Calculated properties

crystal  space group  system  functional  remark  result
CoSi2  Fm-3m  Si on Co's site paired with one Co vacancy  RPBE + transition-state theory with r2SCAN vibrations  the same calculation in r2SCAN missed its lab check on diffusion in compounds; the vibrations may not be converged with the k-points  log10 D_d (D_d in cm²/s, diffusivity of the defect itself, T = 300 °C) -18.9
on Ru(10-15), the step Ru(cyclo-CH₂CHCHCHCHCH)(CO)₃(a) → Ru(CO)₃(a) + cyclo-CH₂CHCHCHCHCH(a)  -  -  harmonic transition-state theory on r2SCAN+rVV10//rev-vdW-DF2  the same calculation in rev-vdW-DF2 missed its lab check on barriers  log10 k_f(200 °C) in s⁻¹ 9.1; log10 k_f(300 °C) in s⁻¹ 9.8; log10 k_f(400 °C) in s⁻¹ 10.3; log10 of the reverse reaction rate per site in s⁻¹ at unit coverages and 300 °C 0.6
a-InGaZnO (In:Ga:Zn = 4:1:1)  -  In atom (bonded to 5 O; to 6 O without the defect; 2.60 Å from the defect) at an O vacancy holding one H (charge +1; as H on metal; the missing O was bonded to 4 In; nearest metals In at 2.0 Å, In at 2.3 Å, In at 2.6 Å, In at 2.6 Å and In at 3.5 Å)  HSE06 on r2SCAN geometries  such values missed their lab check, which had only other elements; a learned potential made the glass  ¹¹⁵In quadrupolar coupling constant C_Q 306 MHz
CHC adsorbed on Mo(110) precovered with 6.2 O per nm²  -  1.12 nm² cell  r2SCAN+rVV10//rev-vdW-DF2  the same calculation in rev-vdW-DF2 missed its lab check on clean surfaces  E_form using CH₄ gas and H₂ gas as references 1.89 eV; change in adsorption energy relative to the clean surface (positive = weaker binding) 0.71 eV
amorphous Al₂O₃ with 7.2 OH/nm²  -  reaction O-[C3H7Cl2Si]* + MoO2Cl2 → O-MoOCl2(O[C3H7Cl2Si])* at a full inhibitor layer of trichloro(propyl)silane (bound by Si(nPr)Cl3 + H* → SiC3H7Cl2* + HCl; 2.7 per nm²), 1.11 nm² cell  r2SCAN+rVV10  an unconfirmed saddle; one patch of a glass that a learned potential made; the slab has a lower form  Bader partial charge on the reacting Si atom in the transition-state structure 3.01 e; Bader partial charge on the reacting Mo atom in the transition-state structure 2.62 e
atomic hydrogen adsorbed on the silicon-terminated (011) surface of IrSi  -  axes b < a < c, the most weakly bound atom of an adsorbed layer of 10.2 H atoms/nm² (8 per cell), with the others left on the surface, most stable site  rev-vdW-DF2  -  largest shift in a host atom's position caused by all hydrogen atoms in the cell 0.33 Å; host-lattice strain energy per cell due to all H atoms 0.75 eV
interstitial B at the (211) twin boundary in θ-CuAl2  -  one solute atom per 0.74 nm²  RPBE  not checked against measurements  lowest segregation energy relative to an interstitial site in bulk CuAl₂ (negative = favored) -0.53 eV
Ba-substituted perovskite SrTiO₃ (1 Ba on Sr sites per 4 formula units)  -  (110) film at 0% biaxial strain, space group Pm, pseudocubic axes a ≤ b  DFT-LDA  not checked against measurements; for one orientation of the dopants; its symmetry isn't settled; omits the quantum motion that keeps real SrTiO3 non-polar; includes local shifts around the defects  avg. Ti polar shift ∥ a 0.038 Å; average polar displacement of Ti along b 0.038 Å; mean polar off-centring of titanium along the c axis 0.032 Å
O-loss channel forming WS⁻ in DEA to gaseous WOS  -  -  r2SCAN-D4//ωB97X-D3(BJ)  not checked against measurements; a ground state's spin is unsure  0 K thermochemical threshold energy 5.88 eV
reaction in water in which HF, acting with HCl, cleaves the Si–O bond of a Si(OSiH₃)₂(OH)-OSiH₃ cluster used to model SiO₂  -  3 further explicit waters, etchant at 1 mol/L, its parts already together, associative path  LC-ωPBE-D3(BJ)/SMD//B3LYP-D4  this method missed its lab check; in ωB97M-V/SMD it lies below a neighboring minimum, so is no barrier from that side; a structure keeps a stray imaginary mode  Gibbs free energy of TS3 (H transfer) relative to the separated reactants at 25 °C 43.9 kJ/mol
antipolar orthorhombic (Pbca) Hf0.5Zr0.5O2 with Sc on 6.25% of the cation sites and compensating vacancies on 1.56% of the O sites  -  clamped to the polar phase's (111) plane at +1% biaxial strain, in its own lowest orientation, one quasi-random Hf15Zr15Sc2O63 cell  r2SCAN+rVV10  -  mean Bader net atomic charge on scandium 2.12 e; mean Bader net atomic charge on hafnium 2.73 e; mean Bader net atomic charge on zirconium 2.69 e; mean Bader net atomic charge on oxygen -1.36 e
clean Ir(111)  -  Si atom (in Cl3Si; bonded to 3 Cl, and to Ir of the surface) of reacted Si2Cl6 (split into Cl2Si (on Ir), Cl3Si (on Ir) and Cl (on Ir)), coverage 0.98 per nm²  RPBE ΔSCF on r2SCAN+rVV10 geometries  not checked against measurements; other products may be lower  vacuum-referenced Si 2p3/2 binding-energy shift (work function of the adsorbate-free surface added) vs. gas-phase Si₂Cl₆ (Si bonded to 3 Cl and Si) -2.29 eV
a free-standing (011) film of 8 cation layers cut from polar orthorhombic (Pca21) ZrO2  -  polar axis c, with 2 × (F⁻ added on the positive face and O replaced by F on the negative face) per 38 Å² cell  HSE06 on r2SCAN+rVV10 geometries  not checked against measurements; includes the effect of the field from its faces' net charge; it may have no barrier to the lower form; rough, as the bare film leaves this phase; only metastable  formation energy per surface charge pair from the bare film and HF, with H₂O as byproduct (negative values are favorable) -1.335 eV
free-standing h-BN monolayer with an Ag adatom  -  -  dielectric-dependent range-separated hybrid r2SCAN  the electrons may not be bound; such values missed their lab check  trap level E_t − E_v (-/0) 6.11 eV; ε(0/-1) − E_vac -1.74 eV
low-cristobalite SiO₂(101) (single-silanol coverage: 4.9 nm⁻²)  -  band of the torsion of OH bonded to Si (one mode per cell) at the reacting site after the step O-SiH3* + H2O → O-SiH2(OH)* + H2 (earlier: SiH3(NiPr2) binds at O-H and loses NiPr2 as HNiPr2), 1.6 nm² cell  r2SCAN+rVV10  not checked against measurements; the product may have lower forms; less sure, as it couples to atoms that were held  integrated IR absorption intensity per cell, polarised along the surface normal 69 km/mol
amorphous oxide of In and Zn in the atomic ratio 1:3  -  Zn atom (neighbours O at 2.00, 2.01, 2.01 and 2.08 Å; H at 2.13 Å; nearest metal Zn at 2.91 Å; 2.13 Å from the defect) at interstitial H (charge 0; as H on metal; nearest metals Zn at 1.7 Å, Zn at 2.1 Å, Zn at 2.5 Å, Zn at 2.8 Å and Zn at 3.1 Å)  LAK on r2SCAN geometries  a learned potential made the glass; the structure isn't a minimum in HSE06; the isotropic part lacks core polarization; this form is never the stable one in HSE06  isotropic value of the ⁶⁷Zn hyperfine A tensor -15.4 MHz; smallest-magnitude ⁶⁷Zn A-tensor principal component -10.4 MHz; ⁶⁷Zn hyperfine tensor eigenvalue of second-largest magnitude -16.4 MHz; ⁶⁷Zn HFC tensor principal value of greatest magnitude -19.5 MHz
gaseous TiCpBr3  -  name: tribromo(cyclopentadienyl)titanium  binary-encounter-Bethe (BEB) theory on Hartree-Fock orbitals with an ωB97M-V threshold  not checked against measurements; Hartree-Fock's electronic state may differ from DFT's  10 eV total electron ionisation (EI) cross-section 0.193 Å²; 12 eV total electron ionisation (EI) cross-section 1.19 Å²; 15 eV total electron ionisation (EI) cross-section 4.72 Å²; 20 eV total electron ionisation (EI) cross-section 10.4 Å²; 30 eV total electron ionisation (EI) cross-section 17.9 Å²; 50 eV total electron ionisation (EI) cross-section 23.7 Å²
reaction Ni(CH3NC(CH3)NCH2)* → Ni* + CH3NC(CH3)NCH2* on Ni-terminated δ-Ni2Si(100) (axes b < a < c)  -  -  rev-vdW-DF2  this method missed its lab check  activation energy (E_a) relative to the adsorbed reactant state 0.34 eV
solid ZnCl₂  Pna21  etch reaction ZnCl2(s) + en(g) → ZnCl2(en)(g) (en = ethylenediamine)  HSE06-D3(BJ)//r2SCAN+rVV10  only r2SCAN+rVV10 has a lab check's verdict  overall energy of reaction per atom etched -0.08 eV
oxygen interstitial in a-In₂O₃  -  at a site where it rests at charge 0 as a peroxide ion, with O bonded to In at 2.13 Å, In at 2.32 Å, and O bonded to In at 2.18 Å, In at 2.20 Å, In at 2.47 Å, Fermi level at the conduction band minimum, against ½O2  r²SCAN  a learned potential made the glass; not checked against measurements, and a related check on crystals missed; a single hole may be bound too weakly; one site in one model  ΔE_f (charge -1) -0.08 eV
insertion reaction MoO₂Cl₂ + SiH₂ → MoO₂(SiH₂Cl)Cl in the gas phase  -  -  ωB97X-D3(BJ)  -  reacting Mo-Cl bond length in reactant 1 2.24 Å; Mayer bond order of the first reactant's reacting molybdenum–chlorine bond 1.00; first reactant's Hirshfeld charge on molybdenum 0.89 e
cubic zinc monoselenide (ZnSe)  F-43m  anti-phase boundary on the (110) plane, after sliding sideways from the ideal structure, with 10×10²⁰ free electrons per cm³  PBEsol on r2SCAN geometries  not checked against measurements  fault energy per unit area 772 mJ/m²
gaseous Sn(OMe)3  -  name: trimethoxotin  ωB97M-V without VV10//ωB97X-D3(BJ)  not checked against measurements  orientationally averaged static electronic polarizability 14.4 Å^3
gaseous VH3⁻  -  quartet, anion of: vanadium trihydride  ωB97X-D3(BJ)  -  centre-to-ligand V–H distance 1.810 Å; hydrogen–vanadium–hydrogen angle 117 degrees
clean (110)-oriented NiAl surface  -  surface Ni atom (bonded to 6 Al and 4 Ni, and to Si and I of the adsorbate; level with the adsorbate-free surface's top heavy atom; one of 2 alike) beside intact adsorbed SiH2I2, coverage 1.08 per nm²  RPBE ΔSCF on r2SCAN+rVV10 geometries  its lab check passed, but had no case like this; partly dissociated, with a bond stretched by over 18%  binding energy of the Ni 2p3/2 photoemission line (zero at the Fermi level, calibrated using one measured line) 853.04 eV; Ni 2p3/2 binding energy shift relative to the substrate peak 0.17 eV
clean (10-10)-oriented AlN surface  -  Si atom (in C4H12NSi; bonded to 2 C and N, and to N of the surface) of reacted SiMe3(NMe2) (split into C4H12NSi (on Al and N) and CH3 (on Al)), coverage 1.08 per nm²  PBEsol ΔSCF on r2SCAN+rVV10 geometries  not checked against measurements; other products may be lower  E_B(Si 2p3/2) − E_B(Si 2p3/2, Si bonded to N and 3 C in SiMe3(NMe2) gas) 0.39 eV
gaseous nBu⁻  -  anion of: butyl radical  ωB97M-V//ωB97X-D3(BJ)  the ion is at best metastable  multiplicity of the electronic ground state 1
gas-phase reaction SiF3(NEt2) → SiF3(NHEt) + C2H4  -  -  ωB97M(2)//PBE0-D3(BJ)  not checked against measurements  enthalpy of activation at 298 K (one step) 312.5 kJ/mol
the gas-phase dissociation TiEtCl3⁻ → TiEtCl2 + Cl⁻  -  -  ωB97M-V//ωB97X-D3(BJ)  not checked against measurements  ΔE of dissociation at 0 K 2.88 eV
gaseous Co(CO)2  -  name: dicarbonylcobalt  ωB97M-V//ωB97X-D3(BJ)  -  vertical IP 6.95 eV
(2×1) phase of H-covered Si(001)  -  reaction SiHCl3(g) + H* → SiHCl2* + HCl(g) (exchange with a surface group; the two bonds swap partners) at a surface Si atom, 2.36 nm² cell  transition-state theory on r2SCAN+rVV10  not checked against measurements  log10(rate/s⁻¹) per free site from the gas at 1 Torr, 400 °C -10.6; log10(rate/s⁻¹) per free site from the gas at 1 Torr, 600 °C -7.6; log10(rate/s⁻¹) per free site from the gas at 1 Torr, 800 °C -5.7; log10(rate/s⁻¹) per free site from the gas at 1 Torr, 1000 °C -4.4; common logarithm of the rate constant in s⁻¹ for the adsorbed reactant to cross the barrier at 400 °C -1.4; common logarithm of the rate constant in s⁻¹ for the adsorbed reactant to cross the barrier at 600 °C 1.9
reaction Ta((CH3)3CN)(N(CH3)2)2* → Ta((CH3)3CN)(N(CH3)2)* + N(CH3)2* on Al-terminated Al3Ta(110)  -  -  r2SCAN+rVV10//rev-vdW-DF2  the same calculation in rev-vdW-DF2 missed its lab check  activation energy (E_a) relative to the adsorbed reactant state 0.75 eV